VNiAs2 (space group Pmn2_1), -0.8% axial strain in the [100] direction by CHGNet 0.3.0 (machine-learned potential) => strain energy Es 0.102 meV/atom, longitudinal stress in uniaxial tension (+) or compression (−) -0.165 GPa
MgCd3Te4 (space group Cm), +2.4% biaxial strain in the (010) plane, other dimensions held by PET-OMat-S (machine-learned potential) => strain energy Es 9.428 meV/atom, mean biaxial stress (tension positive) 1.686 GPa
Ti2MoIrSi4 (space group Pm), -3% biaxial strain in the (001) plane by PET-MAD-S 1.6 (machine-learned potential) => strain energy Es 18.52 meV/atom, mean biaxial stress (tension positive) -6.977 GPa
Sn4Ge3Si5 (space group Cm), under biaxial strain of +3% in the (100) plane by GFN1-xTB (tight binding) => strain energy Es 11.50 meV/atom, mean biaxial stress (tension positive) 1.957 GPa